Computed values

r²SCAN on HSE06 geometries predicts that the N–S complex (N_{O}–S_{O}) in ZnO (charge +2, spin 1/2, about C1 symmetry, nucleus: N with 1 S at 1.67 Å and 3 Zn at 2.05 to 2.09 Å, part of the defect and with the most spin) has a ¹⁴N nuclear quadrupole coupling constant of -4.65 MHz and a Voronoi atomic spin population ρ of 0.388 electrons.
r²SCAN on HSE06 geometries predicts that a Cd-on-Al substitution in AlN (charge 0, spin 1/2, about C3v symmetry, nucleus: N with 4 Al at 1.89 Å, 2.87 Å from the atom with the most spin, mean of 3 alike) has a ¹⁴N nuclear quadrupole coupling constant of 0.16 MHz and a Voronoi atomic spin population ρ of 0.046 electrons.
r²SCAN on HSE06 geometries gives the Hf–N complex (Hf_{Si}–N_{O}) in alpha-quartz SiO₂ (charge +1, spin 1, about C1 symmetry, nucleus: N with 1 Si at 1.81 Å and 1 Hf at 2.33 Å, part of the defect and with the most spin) a ¹⁴N nuclear quadrupole coupling constant of -4.66 MHz and a Voronoi atomic spin population ρ of 1.818 electrons.
r²SCAN on HSE06 geometries gives the In–N complex (In_{Sn}–N_{O}) in cassiterite (SnO₂) (charge +3, spin 1/2, about C1 symmetry, nucleus: N with 2 O at 1.34 to 1.36 Å and 1 In at 2.29 Å, part of the defect and with the most spin) a ¹⁴N nuclear quadrupole coupling constant of 4.93 MHz and a Voronoi atomic spin population ρ of 0.586 electrons.
r²SCAN on HSE06 geometries predicts that the Mg–P complex (Mg_{Si}–P_{Si}) in β-Si₃N₄ (charge 0, spin 1/2, about C1 symmetry, nucleus: N with 3 Si at 1.74 to 1.77 Å, 2.81 Å from the atom with the most spin) has a ¹⁴N nuclear quadrupole coupling constant of -1.23 MHz and a Voronoi atomic spin population ρ of 0.117 electrons.
r²SCAN on HSE06 geometries predicts that the N–vacancy complex (N_{O}–V_{O}) in θ-Al₂O₃ [C2/m] (charge 0, spin 1/2, on the O site with 3 Al at a mean 1.83 Å and the O site with 4 Al at a mean 1.93 Å, about Cs symmetry, nucleus: N with 4 Al at 1.83 to 1.92 Å, part of the defect, 4.12 Å from the atom with the most spin) (remark: this charge is never the stable one) has a ¹⁴N nuclear quadrupole coupling constant of 1.28 MHz and a Voronoi atomic spin population ρ of 0.043 electrons.
r²SCAN on HSE06 geometries predicts that the N–vacancy complex (N_{B}–V_{B}) in h-BN [P6₃/mmc] (at the measured lattice, charge 0, spin 1/2, about Cs symmetry, nucleus: N with 2 B at 1.38 to 1.40 Å, 2.47 Å from the atom with the most spin) has a ¹⁴N nuclear quadrupole coupling constant of 0.81 MHz and a Voronoi atomic spin population ρ of 0.394 electrons.
r²SCAN on HSE06 geometries gives a Pb-on-Ga substitution in GaN (charge 0, spin 1/2, about C3v symmetry, nucleus: N with 3 Ga at 1.92 Å and 1 Pb at 2.25 Å, with the most spin) a ¹⁴N nuclear quadrupole coupling constant of -0.06 MHz and a Voronoi atomic spin population ρ of 0.187 electrons.